DFT results

| Crystal | Space group | System | Functional | Strain energy Es [meV atom⁻¹] | Average in-plane stress (tensile positive) [GPa] |
|---|---|---|---|---|---|
| cadmium zinc oxide (CdZn3O4) | Cm | +1% biaxial strain in the (100) plane | MACE-MPA-0 (machine-learned potential) | 1.372 | 1.620 |